AgScP₂S₆ (P3̄1c), isolated sheet, N = 2 layers / PBE+D3(BJ) / mean nearest-neighbour (NN) spacing: 2.158 angstrom / height difference Δz between the highest and lowest atoms: 9.710 angstrom / average interlayer spacing: 6.336 angstrom
hcp Ag (P63/mmc), (0001) surface, 14.4 Å film / DFT (PBE) / mean nearest-neighbour (NN) spacing: 2.922 angstrom / z_max − z_min of the slab's atomic positions: 11.90 angstrom / closest atom–atom distance: 2.921 angstrom
NbTiCN (R3m), (112̄0) surface, 7.7 Å slab / DFT (PBEsol) / mean nearest-neighbour (NN) spacing: 2.061 angstrom / z_max − z_min of the slab's atomic positions: 6.175 angstrom / closest atom–atom distance: 1.972 angstrom
Al₃Ir (C2/m), (010) surface, 4.4 Å slab / DFT (PBEsol) / mean nearest-neighbour (NN) spacing: 2.603 angstrom / z_max − z_min of the slab's atomic positions: 3.030 angstrom / closest atom–atom distance: 2.566 angstrom
CuAl2-type In₂Ag, (101) surface, 11.1 Å slab / DFT (PBE) / mean nearest-neighbour (NN) spacing: 2.921 angstrom / z_max − z_min of the slab's atomic positions: 9.831 angstrom / closest atom–atom distance: 2.883 angstrom
ordered InP₀.₂As₀.₈ (I4̄), (100) surface, 9.6 Å slab / DFT (PBEsol) / mean nearest-neighbour (NN) spacing: 2.604 angstrom / z_max − z_min of the slab's atomic positions: 8.267 angstrom / closest atom–atom distance: 2.503 angstrom
CuScS₂ (P3m1), (112̄0) surface, 5.6 Å slab / DFT (PBE) / mean nearest-neighbour (NN) spacing: 2.315 angstrom / z_max − z_min of the slab's atomic positions: 3.981 angstrom / closest atom–atom distance: 2.215 angstrom
ordered GaSe₀.₅S₀.₅ (R3m), isolated sheet, N = 2 layers / PBE+D3(BJ) / mean nearest-neighbour (NN) spacing: 2.419 angstrom / height difference Δz between the highest and lowest atoms: 12.57 angstrom / average interlayer spacing: 7.825 angstrom